* Ge2MoSi2Ta (space group C2/m): hybrid DFT (HSE06) calculated VBM–CBM gap 0.00 eV
* In8PbSn (space group C2/m), -0.8% isotropic strain within the (010) plane: r²SCAN+SOC calculated VBM–CBM gap 0.00 eV